Ba2Al3GaSe8 in Pm, monoclinic; r²SCAN; transverse wave speed cT in a polycrystalline solid: 2.036 km/s; Debye temperature from elastic constants: 218.5 K